Computed values

According to HSE06, NiHf<sub>2</sub>Si<sub>2</sub> (space group #12) (remark: doubtful: it includes the strain energy of another functional's geometry) has a formation energy from the elements of -0.9 eV/atom.
At the r2SCAN+D3(BJ)-ATM level, a neutral Ti-on-Nb antisite defect (4-fold site) in Nb<sub>2</sub>TiZnO<sub>8</sub> (space group #3) (24 atoms/cell) shows a total spin moment per cell of 1 μB.
According to PBEsol, the Au<sub>6</sub>PdMg(110) surface (space group #69) (thickness t = 9.3 Å) has a DOS near E<sub>F</sub> (about ±0.2 eV) of 0.367 states/eV per atom.
At the PBEsol level, a vanadium atom occupying a Ti lattice site (site 2 of 3) in In<sub>6</sub>Ti<sub>5</sub> (space group #12) (site fraction 1/15) shows a DOS near E<sub>F</sub> (about ±0.4 eV) of 0.879 states/eV per atom and a spin polarisation in the vicinity of the Fermi level of 5.87 %.